Relaxed structures from a DFT study of the reaction C2H5* → C2H5(g) (desorption of a radical) at a surface As adatom on otherwise clean InAs(111)B-2×2

They can include metastable forms and reference structures, such as a clean host or a free molecule. Learned potentials proposed many of the starting structures, and made any amorphous part.

A slab (As48C2H23In36, net moment 1 μB), relaxed in r2SCAN+rVV10 with the first 45 atoms held:
109
Lattice="14.8993 0 0 7.4496 12.9031 0 0 0 30" pbc="T T F"
H 3.526 0.086 6
H 5.761 1.204 6
H 13.061 3.011 6
H 10.976 4.388 6
H 13.211 5.505 6
H 5.611 7.312 6
H 18.425 8.689 6
H 5.761 9.806 6
H 13.061 11.613 6
As 4.966 0 6.51
As 12.416 4.301 6.51
As 4.966 8.602 6.51
H 12.416 0 7.4
H 1.242 2.151 7.4
H 8.691 2.151 7.4
H 4.966 4.301 7.4
H 8.691 6.452 7.4
H 16.141 6.452 7.4
H 12.416 8.602 7.4
H 8.691 10.753 7.4
H 16.141 10.753 7.4
In 4.966 0 9.15
In 12.416 0 9.15
In 1.242 2.151 9.15
In 8.691 2.151 9.15
In 4.966 4.301 9.15
In 12.416 4.301 9.15
In 8.691 6.452 9.15
In 16.141 6.452 9.15
In 4.966 8.602 9.15
In 12.416 8.602 9.15
In 8.691 10.753 9.15
In 16.141 10.753 9.15
As 0 0 10.028
As 7.45 0 10.028
As 3.725 2.151 10.028
As 11.175 2.151 10.028
As 7.45 4.301 10.028
As 14.899 4.301 10.028
As 3.725 6.452 10.028
As 11.175 6.452 10.028
As 7.45 8.602 10.028
As 14.899 8.602 10.028
As 11.175 10.753 10.028
As 18.624 10.753 10.028
In 14.795 0.012 12.632
In 7.388 4.304 12.634
In 14.816 8.612 12.621
In 7.432 0.005 12.701
In 11.231 2.122 12.664
In 3.78 2.202 12.653
In 14.881 4.297 12.706
In 3.806 6.394 12.662
In 11.224 6.473 12.665
In 7.426 8.602 12.705
In 11.245 10.716 12.65
In 18.697 10.791 12.651
As 2.465 0.003 13.176
As 17.384 8.592 13.175
As 9.925 4.293 13.316
As 6.214 2.159 13.637
As 2.489 4.301 13.608
As 13.674 6.463 13.629
As 9.945 8.609 13.561
As 17.396 12.894 13.567
As 13.66 2.159 13.692
As 6.238 6.443 13.686
As 6.224 10.757 13.668
As 13.675 10.754 13.659
In 17.384 8.575 15.708
In 9.906 12.895 15.709
In 9.877 4.198 15.88
In 10.149 8.617 16.234
In 6.077 2.3 16.309
In 2.697 4.296 16.302
In 13.557 6.645 16.287
In 13.546 10.561 16.331
In 20.995 10.936 16.345
In 17.574 12.861 16.254
In 13.547 1.972 16.385
In 6.105 6.269 16.375
As 1.306 2.035 16.897
As 8.668 2.098 16.908
As 12.308 4.347 16.932
As 8.781 6.388 16.894
As 16.202 6.547 16.881
As 19.73 8.599 16.899
As 16.2 10.608 16.868
As 8.747 10.854 16.88
As 12.26 12.883 16.875
As 4.958 4.273 17.609
As 12.39 8.591 17.583
As 19.817 12.891 17.604
As 16.648 9.835 19.143
As 11.371 12.881 19.149
As 1.768 1.23 19.161
As 11.654 4.816 19.246
As 9.472 6.053 19.215
As 16.652 7.341 19.15
As 18.807 8.594 19.164
As 9.212 11.637 19.151
As 9.526 3.611 19.391
H 7.304 2.52 21.167
C 9.276 3.408 21.365
H 7.284 4.265 21.412
H 9.801 2.489 21.631
C 7.794 3.342 21.691
H 9.774 4.244 21.857
H 7.646 3.187 22.763
